Simulation summary

* H–O bond scission of OH* to H* + O* over Ru(0001): harmonic transition-state theory on optB88-vdW//rev-vdW-DF2 (remark: the same calculation in rev-vdW-DF2 missed its lab check on barriers) log10 k<sub>f</sub>(200 °C) in s⁻¹ 4.3, log10 k<sub>f</sub>(300 °C) in s⁻¹ 5.8, log10 k<sub>f</sub>(400 °C) in s⁻¹ 6.8, common logarithm of the rate constant of the back reaction in s⁻¹ per site, at 300 °C and unit coverages -0.7
* conversion of adsorbed CH<sub>3</sub>C(CH)N and adsorbed oxygen into adsorbed CH<sub>2</sub>C(CH)N and adsorbed OH on Mo(111): harmonic transition-state theory on rev-vdW-DF2 (remark: this method missed its lab check on barriers) log₁₀(k<sub>1</sub>/s⁻¹), forward step, per site with θ = 1 for each adsorbed reactant, T = 200 °C 1.3, log₁₀(k<sub>1</sub>/s⁻¹), forward step, per site with θ = 1 for each adsorbed reactant, T = 300 °C 3.2, log₁₀(k<sub>1</sub>/s⁻¹), forward step, per site with θ = 1 for each adsorbed reactant, T = 400 °C 4.6, common logarithm of the rate constant of the back reaction in s⁻¹ per site, at 300 °C and unit coverages 9.3